Ta₅N₆ (P6₃/mcm), cadmium substituting for tantalum (Cd_{Ta}), the lowest of the inequivalent sites
functional: r2SCAN
remark: not checked against measurements; the ideal crystal is unstable in this method
solution energy (against bulk Cd and bulk Ta): 3.07 eV

rhodium monosilicide (Pnma), ruthenium substituting for silicon (Ru_{Si}), rich limits set by the pure elements or spontaneous vacancies, ignoring other compounds
functional: optB86b-vdW on r2SCAN geometries
remark: not checked against measurements
solution energy (Rh-rich, Ru from bulk Ru): 2.27 eV
solution energy (Si-rich, Ru from bulk Ru): 3.84 eV